Simulation summary

| Formula | Case | Functional | Remark | Result |
|---|---|---|---|---|
| monoclinic Ga2O3 | gallium-site rhodium, charge +2, spin 1, on the Ga site with 6 O at a mean 2.00 Å, about Cs symmetry, nucleus: O with 3 Ga at 1.93 to 2.18 Å and 1 Rh at 1.94 Å, 1.94 Å from the atom with the most spin | HSE06 | - | principal component of A(¹⁷O) with the smallest absolute value -5.02 MHz; oxygen-17 hyperfine interaction tensor eigenvalue with the middle absolute value 5.44 MHz; oxygen-17 hyperfine interaction tensor eigenvalue farthest from zero -7.10 MHz; core-polarization contribution to the ¹⁷O isotropic hyperfine coupling constant 3.88 MHz |
| bare TiN(100) surface | ordered monolayer of the alcohol C10H5F17O (R-OH → RO* + ½ H2, R = 1H,1H,2H,2H-perfluorodecyl) | optB88-vdW on rev-vdW-DF2 geometries | this kind of calculation missed its lab check | coverage Γ of lowest E per molecule (tested at 2.8, 3.2 and 3.74) 3.74 molecules/nm² |
| C on Si's site near the interface of nitrided SiO2 on the polar faces of 4H-SiC | 1.1 Å into the 4H-SiC from interface 2, the C face, (000-1), of 4H-SiC against nitrided SiO2, at a site bonded to 2 C + 2 N, Fermi level at the VBM of 4H-SiC, against graphite and Si | HISS | one site in one model; includes a wider rearrangement of the stack; its rebonding leaves an atom further out short of a bond; not converged with the cell's size; not checked against measurements | E_f (q = +2) 2.79 eV |
| solid Cr(C10H9)2 (C10H9 has SMILES Cc1ccc2cccc[c-]12) | molecular solid, space group: P21/c, formula units per primitive cell: 4 | rev-vdW-DF2 | - | average Cr-C bond distance 2.162 angstrom; shortest non-bonded C...H distance between molecules 2.61 angstrom; minimum intermolecular H–H distance 2.15 angstrom; minimum intermolecular C–C distance 3.54 angstrom; shortest non-bonded Cr...C distance between molecules 4.29 angstrom |